| crystal | symmetry | case | theory | surface energy [J/m2] |
|---|---|---|---|---|
| MoBiO₄F(001) surface | C2/m | O termination above Mo | DFT (r2SCAN) | 0.41 |
| HgSnS | P21/m | (100) surface, ending in Hg over Sn | r2SCAN+rVV10 | 0.34 |
| Mn4Co5Ga | P4/mmm | (001) surface, ending in half a plane of Ga over Co | DFT (r2SCAN) | 2.01 |
| shandite-type Tl₂Ni₃S₂(10-11) surface | - | half a layer of NiTl termination above S | DFT (r2SCAN) | 0.79 |